{"compound": "Sc5SbTe4", "space_group": "R-3m, no. 166", "method": "r2SCAN+rVV10", "mass per unit volume [g/cc]": 5.62, "decomposition energy (negative if stable) [meV/atom]": -2, "cohesive energy per atom [eV atom⁻¹]": 4.72, "density of states at the Fermi level [per eV per atom]": 0.60}
{"compound": "MgCoNi", "space_group": "Amm2, no. 38", "method": "r2SCAN", "mass per unit volume [g/cc]": 6.05, "decomposition energy (negative if stable) [meV/atom]": 26, "cohesive energy per atom [eV atom⁻¹]": 3.75, "density of states at the Fermi level [per eV per atom]": 0.62}
{"compound": "(100) Pb2B2O5 surface", "space_group": "P21/c, no. 14", "method": "r2SCAN+rVV10", "ionization energy [eV]": 5.29}
{"compound": "Sc2CoCuSn2", "space_group": "P3m1, no. 156", "method": "PBEsol", "cell volume per atom [Å^3/atom]": 17.9}